{"compound": "RbKSb2S4", "space_group": "C2", "system": "+0.8% biaxial strain in the (001) plane", "method": "PBEsol", "remark": "without LO-TO splitting", "maximum zone-center phonon frequency (no LO-TO splitting) [cm⁻¹]": 328}
{"compound": "L12 titanium trialuminide", "system": "(001) biaxial strain, ε = +1%", "method": "PET-MAD-S 1.6 (machine-learned potential)", "minimum optical phonon frequency ω_min at the Γ point (imaginary modes negative) [cm⁻¹]": 273.8}
{"compound": "Cs₂SiP₂", "space_group": "Ibam, no. 72", "method": "PBEsol+D3(BJ)", "formation energy from the elements [eV atom⁻¹]": -0.56}
{"compound": "GaBAsSb", "space_group": "Pmm2, no. 25", "system": "at 3 GPa", "method": "OFR2", "cell volume per atom [Å³/atom]": 19.7}
{"compound": "Zn₄MgS₃Se₂", "space_group": "R3m, no. 160", "method": "r2SCAN", "remark": "without LO-TO splitting", "maximum zone-center phonon frequency (no LO-TO splitting) [cm⁻¹]": 386}
{"compound": "GaLi₂BS₄", "space_group": "I4̄, no. 82", "method": "HISS", "calculated bandgap [eV]": 4.42}
{"compound": "Cd₃Be₂STe₄", "space_group": "Imm2, no. 44", "system": "at 6 GPa", "method": "WC", "calculated smallest direct gap [eV]": 1.077}
{"compound": "Mo₃TaTi₂", "space_group": "P4mm, no. 99", "method": "PBEsol+DMFT", "maximum dynamically screened moment of a d shell in the paramagnetic state [Bohr magnetons]": 0.141, "maximum instantaneous local moment of a d shell [Bohr magnetons]": 1.757, "m*/m_band": 1.106}
{"compound": "Fe3Pt6Mn2Ni", "space_group": "C2/m", "method": "PBEsol", "remark": "not the ground state", "average distance between Ni and its 12 nearest neighbours [angstrom]": 2.661, "average distance between Mn and its 12 nearest neighbours [angstrom]": 2.687}
{"compound": "Be4Se3O", "space_group": "P-43m", "method": "PBEsol", "hole effective mass m_h* harmonically averaged over directions [m₀]": 0.459, "Hill-averaged shear modulus G_H [GPa]": 66.14, "Hill Young's modulus E_H [GPa]": 161.9, "highest Gamma-point phonon wavenumber of the calculated cell [cm⁻¹]": 646.0, "excess enthalpy over a mechanical mixture of F4̄3m BeSe and F4̄3m BeO [meV/atom]": 251.7, "Poisson's ratio (Voigt–Reuss–Hill average)": 0.224}
{"compound": "HfAgCsF₆", "space_group": "P312, no. 149", "method": "PBEsol", "remark": "without LO-TO splitting", "maximum zone-center phonon frequency (no LO-TO splitting) [cm⁻¹]": 566}
{"compound": "Cu₃NiSc₄", "space_group": "P4/mmm, no. 123", "method": "PET-OMat-S (machine-learned potential)", "elastic constant C44 [GPa]": 47.50, "Poisson's ratio (Voigt–Reuss–Hill average)": 0.327, "aggregate compressional wave velocity V_P [km/s]": 5.122, "shear sound speed (polycrystalline) [km/s]": 2.598, "elastic Debye temperature θ_D [K]": 338.4}